Crystal & Symmetry & System & Theory & Remark & Density of states within about 0.2 eV of the Fermi level [states/eV per atom] & Energy relative to the unstrained cell [meV/atom] \\
\hline
V2Ti3N5 & R-3m & uniaxially strained by +1% along [0001] & DFT (r2SCAN) & doubtful & 0.490 & 0.931 \\